Computed values

Q: What does rev-vdW-DF2 on r²SCAN+rVV10 geometries give for one Kr atom in Si46N32C26H28 model of a-SiCN:H at 21 at% H (remark: not checked against measurements; the glass is a bond-switching model; in some cells counted from a lower form of the glass)?
A: The median of ETS − E_min for diffusion over 5 cells (TS: highest point of the easiest path through the glass, min: lowest-energy site) is 3.13 eV.

Q: What does r²SCAN on r²SCAN+rVV10 geometries give for one Ne atom in a-HfO2 (at one cell's bottleneck, centred 1.56 Å from the nearest atom of the undisturbed glass, closest contact Ne to O 2.21 Å) (remark: not checked against measurements; a learned potential made the glass; bonds of the glass change; the gas only turns or shifts at the saddle; a structure isn't fully relaxed)?
A: The diffusion barrier (highest point on the lowest-barrier path through the glass, relative to the lowest-energy site) is 2.14 eV.